Computed values

When MoSi2 (C11b) (431) twin boundary is calculated with DFT-r2SCAN, the nearest-neighbor Mo-Mo distance (shortest) is 3.04 Å, the minimum Mo-Si internuclear distance is 2.41 Å and the nearest-neighbor Si-Si distance (shortest) is 2.39 Å.